optB88-vdW predicts that Sb-site Ge in Sr4SbP2 (I-42d, tetragonal) (1 in 4) (remark: doubtful: it includes the strain energy of another functional's geometry) has a substitution energy of 1.38 eV. DFT-LDA gives Mg-site Cu in MgZn2S2Te (Imm2, orthorhombic) (1 in 5) (remark: doubtful: it includes the strain energy of another functional's geometry) a substitution energy of 1.91 eV. r²SCAN gives Cu-site Zn in intermetallic RuCu3Al8 (Pm-3m, cubic) (1 in 6) a substitution energy of 0.42 eV. GGA-PBEsol predicts that Te-site P in Cu4TiTe4 (copper titanium telluride) (I-42m, tetragonal) (1 in 16) has a substitution energy of 0.46 eV. GGA-PBEsol predicts that Sn substituting for Sb in CoZnSb (F-43m) (1 in 8) has a substitution energy of 0.19 eV. r²SCAN+SOC gives La-site Ca (13-fold site) in intermetallic Mg4La2RhAg (Amm2, orthorhombic) (1 in 8) (remark: doubtful: it includes the strain energy of another functional's geometry) a substitution energy of 0.16 eV. r²SCAN gives C-site Ge in Mn2FeGaC (manganese iron gallium carbide) (P2/m, monoclinic) (1 in 6) a substitution energy of 2.46 eV. r²SCAN+SOC gives Li substituting for Cu (site 1 of 3) in Pt3Cu5 (Cmmm) (1 in 20) (remark: doubtful: it includes the strain energy of another functional's geometry) a substitution energy of -0.47 eV. PET-MAD-S 1.6 (machine-learned potential) predicts that Al-site Si (site 2 of 4) in intermetallic Hf3NbAl8 (Cm, monoclinic) (1 in 24) has a substitution energy of 0.25 eV. DFT-LDA gives Pd substituting for Cu in Cu3Sn (P63/mmc) (1 in 18) (remark: doubtful: it includes the strain energy of another functional's geometry) a substitution energy of -0.75 eV. r²SCAN+D3(BJ)-ATM predicts that Ag substituting for Bi (6-fold site) in BiNbO4 (P-1) (1 in 4) has a substitution energy of 4.51 eV. OFR2 gives Si-site Zn in BaCuAlSi2 (barium copper aluminum silicide) (I-4m2, tetragonal) (1 in 10) (remark: doubtful: it includes the strain energy of another functional's geometry) a substitution energy of 0.04 eV. r²SCAN+D3(BJ)-ATM predicts that Ag-site Pd in intermetallic Au5AgGa2 (I4/mcm, tetragonal) (1 in 4) has a substitution energy of -0.28 eV. r²SCAN gives Bi-site Ir in tetradymite-type Bi2Te2Se (1 in 14) (remark: doubtful: it includes the strain energy of another functional's geometry) a substitution energy of 0.96 eV. GGA-PBEsol gives As-site Bi (site 1 of 2) in Ca8As5Se (I-4, tetragonal) (1 in 10) a substitution energy of 0.85 eV. rVV10 gives Sb substituting for Se (site 8 of 8) in In5Ga3Se8 (Pm) (1 in 16) a substitution energy of 1.87 eV. HSE predicts that Pd-site Ag (site 3 of 3) in La2Pd4GaAs3 (lanthanum palladium gallium arsenide) (C222, orthorhombic) (1 in 12) (remark: doubtful: it includes the strain energy of another functional's geometry) has a substitution energy of 1.61 eV. SG4 gives Pt-site Ir in HfPtSi (hafnium platinum silicide) (Pnma, orthorhombic) (1 in 8) (remark: doubtful: it includes the strain energy of another functional's geometry) a substitution energy of 0.11 eV. HSE predicts that Sn-site Ge in MgPbSnS3 (magnesium lead tin sulfide) (P3m1, trigonal) (1 in 4) has a substitution energy of 0.42 eV. SOGGA gives Cr substituting for Ti (12-fold site) in Ti5Te4 (I4/m) (1 in 15) (remark: doubtful: it includes the strain energy of another functional's geometry) a substitution energy of 1.37 eV. HSE predicts that Mg-site Te in rock-salt magnesium selenide (Fm-3m, cubic) (1 in 27) has a substitution energy of 5.07 eV. PET-OMat-S (machine-learned potential) predicts that Ir-site Pt in Rb3IrO4 (rubidium iridium oxide) (I4/mmm, tetragonal) (1 in 4) has a substitution energy of 1.10 eV. HSE gives Mg-site Cu in MgZr2N3 (magnesium zirconium nitride) (Pnma, orthorhombic) (1 in 8) (remark: doubtful: it includes the strain energy of another functional's geometry) a substitution energy of 2.83 eV. r²SCAN+rVV10 predicts that Ta-site Mo in intermetallic TiTaW (P3m1, trigonal) (1 in 9) (remark: doubtful: it includes the strain energy of another functional's geometry) has a substitution energy of -0.24 eV.